First-principles data

Crystal & Symmetry & Case & Method & Remark & Hole effective mass (harmonic mean over directions) [m_0] \\
\hline
CsBiF$_{4}$ & R-3m, No. 166 & - & GGA-PBEsol & - & 1.841 \\
tetragonal Sr$_{2}$NiMoO$_{6}$ & - & +1% axial strain in the [100] direction & GGA-PBEsol & doubtful & 0.665 \\
Li$_{2}$TaNbO$_{6}$ & Fm-3m, No. 225 & 2.5 GPa & mBJ & doubtful & 1.892 \\
LaScAl$_{2}$O$_{6}$ & I-42m, No. 121 & - & GGA-PBEsol & - & 1.026 \\